First-principles data

Task: estimate the a collision-limit estimate on CCSD(T)//PBE0-D3(BJ) result for the gas-phase reaction SiCpCl3 → SiCpCl2 + Cl (remark: not checked against measurements).
Answer: upper limit of log10 k∞ (k∞ in s⁻¹) at 200 °C -33.4, upper limit of log10 k∞ (k∞ in s⁻¹) at 300 °C -24.6 and upper limit of log10 k∞ (k∞ in s⁻¹) at 400 °C -18.4

Task: estimate the a collision-limit estimate on CCSD(T)//PBE0-D3(BJ) result for the gas-phase reaction MoO2Br2 → MoO2Br + Br (remark: not checked against measurements).
Answer: upper limit of log10 k∞ (k∞ in s⁻¹) at 200 °C -20.8, upper limit of log10 k∞ (k∞ in s⁻¹) at 300 °C -14.1 and upper limit of log10 k∞ (k∞ in s⁻¹) at 400 °C -9.5

Q: What does a collision-limit estimate on CCSD(T)//PBE0-D3(BJ) give for the gas-phase reaction Zr(iPr)(NMe2)3 → Zr(NMe2)3 + iPr (remark: not checked against measurements)?
A: The upper limit of log10 k∞ (k∞ in s⁻¹) at 200 °C is -10.3, the upper limit of log10 k∞ (k∞ in s⁻¹) at 300 °C is -5.1 and the upper limit of log10 k∞ (k∞ in s⁻¹) at 400 °C is -1.4.

Q: What does a collision-limit estimate on PBE0-D3(BJ) give for the gas-phase reaction [Al(NMe2)3]2 → 2 Al(NMe2)3 (remark: not checked against measurements)?
A: The upper limit of log10 k∞ (k∞ in s⁻¹) at 200 °C is -1.9, the upper limit of log10 k∞ (k∞ in s⁻¹) at 300 °C is 1.9 and the upper limit of log10 k∞ (k∞ in s⁻¹) at 400 °C is 4.5.

Q: What does a collision-limit estimate on CCSD(T)//PBE0-D3(BJ) give for the gas-phase reaction ZnCl2(NH3) → ZnCl2 + NH3 (remark: not checked against measurements)?
A: The upper limit of log10 k∞ (k∞ in s⁻¹) at 200 °C is 5.7, the upper limit of log10 k∞ (k∞ in s⁻¹) at 300 °C is 7.3 and the upper limit of log10 k∞ (k∞ in s⁻¹) at 400 °C is 8.5.

Task: estimate the a collision-limit estimate on ωB97M(2)//PBE0-D3(BJ) result for the gas-phase reaction PMe2(SMe) → PMe2 + SMe (remark: not checked against measurements).
Answer: upper limit of log10 k∞ (k∞ in s⁻¹) at 200 °C -12.7, upper limit of log10 k∞ (k∞ in s⁻¹) at 300 °C -7.2 and upper limit of log10 k∞ (k∞ in s⁻¹) at 400 °C -3.4

Q: What does a collision-limit estimate on PBE0-D3(BJ) give for the gas-phase reaction GaH2(SiH3) → GaH(SiH3) + H (remark: not checked against measurements)?
A: The upper limit of log10 k∞ (k∞ in s⁻¹) at 200 °C is -18.2, the upper limit of log10 k∞ (k∞ in s⁻¹) at 300 °C is -12.1 and the upper limit of log10 k∞ (k∞ in s⁻¹) at 400 °C is -7.9.

Task: estimate the a collision-limit estimate on PBE0-D3(BJ) result for the gas-phase reaction InCl3(CO) → InCl3 + CO (remark: not checked against measurements).
Answer: upper limit of log10 k∞ (k∞ in s⁻¹) at 200 °C 12.8

Task: estimate the a collision-limit estimate on r²SCAN-D4//PBE0-D3(BJ) result for the gas-phase reaction ZnH(iPr) → ZnH + iPr (remark: not checked against measurements).
Answer: upper limit of log10 k∞ (k∞ in s⁻¹) at 200 °C -7.6, upper limit of log10 k∞ (k∞ in s⁻¹) at 300 °C -3.1 and upper limit of log10 k∞ (k∞ in s⁻¹) at 400 °C 0.0

Task: estimate the a collision-limit estimate on ωB97M-V//PBE0-D3(BJ) result for the gas-phase reaction TeH(NEt2) → TeH + NEt2 (remark: not checked against measurements; spin-orbit coupling is treated only roughly).
Answer: upper limit of log10 k∞ (k∞ in s⁻¹) at 200 °C 0.6, upper limit of log10 k∞ (k∞ in s⁻¹) at 300 °C 3.6 and upper limit of log10 k∞ (k∞ in s⁻¹) at 400 °C 5.6

Q: What does a collision-limit estimate on PBE0-D3(BJ) give for the gas-phase reaction BiMe → Bi + Me (remark: not checked against measurements)?
A: The upper limit of log10 k∞ (k∞ in s⁻¹) at 200 °C is -2.9, the upper limit of log10 k∞ (k∞ in s⁻¹) at 300 °C is 0.3 and the upper limit of log10 k∞ (k∞ in s⁻¹) at 400 °C is 2.6.

Task: estimate the a collision-limit estimate on r²SCAN-D4//PBE0-D3(BJ) result for the gas-phase reaction Al(NH2)3 → Al(NH2)2 + NH2 (remark: not checked against measurements; a structure keeps a stray imaginary mode).
Answer: upper limit of log10 k∞ (k∞ in s⁻¹) at 200 °C -28.1, upper limit of log10 k∞ (k∞ in s⁻¹) at 300 °C -20.0 and upper limit of log10 k∞ (k∞ in s⁻¹) at 400 °C -14.3

Q: What does a collision-limit estimate on CCSD(T)//PBE0-D3(BJ) give for the gas-phase reaction TaF(OH)4 → TaF(OH)3 + OH (remark: not checked against measurements)?
A: The upper limit of log10 k∞ (k∞ in s⁻¹) at 200 °C is -34.3, the upper limit of log10 k∞ (k∞ in s⁻¹) at 300 °C is -24.9 and the upper limit of log10 k∞ (k∞ in s⁻¹) at 400 °C is -18.3.

Task: estimate the a collision-limit estimate on PBE0-D3(BJ) result for the gas-phase reaction SnMe3(Me-amd) → SnMe2(Me-amd) + Me (Me-amd: N,N'-dimethylacetamidinato) (remark: not checked against measurements).
Answer: upper limit of log10 k∞ (k∞ in s⁻¹) at 200 °C -11.2, upper limit of log10 k∞ (k∞ in s⁻¹) at 300 °C -5.9 and upper limit of log10 k∞ (k∞ in s⁻¹) at 400 °C -2.2

Task: estimate the a collision-limit estimate on r²SCAN-D4//PBE0-D3(BJ) result for the gas-phase reaction Si(iPr)4 → Si(iPr)3 + iPr (remark: not checked against measurements).
Answer: upper limit of log10 k∞ (k∞ in s⁻¹) at 200 °C -11.7, upper limit of log10 k∞ (k∞ in s⁻¹) at 300 °C -5.9 and upper limit of log10 k∞ (k∞ in s⁻¹) at 400 °C -1.9

Task: estimate the a collision-limit estimate on r²SCAN-D4//PBE0-D3(BJ) result for the gas-phase reaction GeCl → Ge + Cl (remark: not checked against measurements).
Answer: upper limit of log10 k∞ (k∞ in s⁻¹) at 200 °C -29.6, upper limit of log10 k∞ (k∞ in s⁻¹) at 300 °C -21.9 and upper limit of log10 k∞ (k∞ in s⁻¹) at 400 °C -16.5

Task: estimate the a collision-limit estimate on CCSD(T)//PBE0-D3(BJ) result for the gas-phase reaction AlMe2(acac) → AlMe2 + acac (acac: acetylacetonato) (remark: not checked against measurements).
Answer: upper limit of log10 k∞ (k∞ in s⁻¹) at 200 °C -42.5, upper limit of log10 k∞ (k∞ in s⁻¹) at 300 °C -31.5 and upper limit of log10 k∞ (k∞ in s⁻¹) at 400 °C -23.7

Task: estimate the a collision-limit estimate on ωB97M(2)//PBE0-D3(BJ) result for the gas-phase reaction Bi(vinyl)Cl2 → BiCl2 + vinyl (remark: not checked against measurements).
Answer: upper limit of log10 k∞ (k∞ in s⁻¹) at 200 °C -7.9, upper limit of log10 k∞ (k∞ in s⁻¹) at 300 °C -3.3 and upper limit of log10 k∞ (k∞ in s⁻¹) at 400 °C 0.0

Q: What does a collision-limit estimate on ωB97M-V//PBE0-D3(BJ) give for the gas-phase reaction La(SiMe3)Cl2 → LaCl2 + SiMe3 (remark: not checked against measurements)?
A: The upper limit of log10 k∞ (k∞ in s⁻¹) at 200 °C is -7.9, the upper limit of log10 k∞ (k∞ in s⁻¹) at 300 °C is -3.2 and the upper limit of log10 k∞ (k∞ in s⁻¹) at 400 °C is 0.0.

Task: estimate the a collision-limit estimate on CCSD(T)//PBE0-D3(BJ) result for the gas-phase reaction Zn(SiH3)Cl → Zn(SiH3) + Cl (remark: not checked against measurements).
Answer: upper limit of log10 k∞ (k∞ in s⁻¹) at 200 °C -32.9, upper limit of log10 k∞ (k∞ in s⁻¹) at 300 °C -24.2 and upper limit of log10 k∞ (k∞ in s⁻¹) at 400 °C -18.0

Q: What does a collision-limit estimate on ωB97M(2)//PBE0-D3(BJ) give for the gas-phase reaction W(iPr)F5 → WF5 + iPr (remark: not checked against measurements)?
A: The upper limit of log10 k∞ (k∞ in s⁻¹) at 200 °C is -0.5, the upper limit of log10 k∞ (k∞ in s⁻¹) at 300 °C is 3.1 and the upper limit of log10 k∞ (k∞ in s⁻¹) at 400 °C is 5.7.

Q: What does a collision-limit estimate on r²SCAN-D4//PBE0-D3(BJ) give for the gas-phase reaction Hf(MeCp)2Me(OMe) → Hf(MeCp)Me(OMe) + MeCp (remark: not checked against measurements)?
A: The upper limit of log10 k∞ (k∞ in s⁻¹) at 200 °C is -18.4, the upper limit of log10 k∞ (k∞ in s⁻¹) at 300 °C is -11.4 and the upper limit of log10 k∞ (k∞ in s⁻¹) at 400 °C is -6.5.

Task: estimate the a collision-limit estimate on PBE0-D3(BJ) result for the gas-phase reaction Mg(MeCp)2 → Mg(MeCp) + MeCp (remark: not checked against measurements).
Answer: upper limit of log10 k∞ (k∞ in s⁻¹) at 200 °C -14.8, upper limit of log10 k∞ (k∞ in s⁻¹) at 300 °C -8.7 and upper limit of log10 k∞ (k∞ in s⁻¹) at 400 °C -4.4

Q: What does a collision-limit estimate on ωB97M(2)//PBE0-D3(BJ) give for the gas-phase reaction [Mg(SiH3)2]2 → 2 Mg(SiH3)2 (remark: not checked against measurements)?
A: The upper limit of log10 k∞ (k∞ in s⁻¹) at 200 °C is 9.4, the upper limit of log10 k∞ (k∞ in s⁻¹) at 300 °C is 11.1 and the upper limit of log10 k∞ (k∞ in s⁻¹) at 400 °C is 12.2.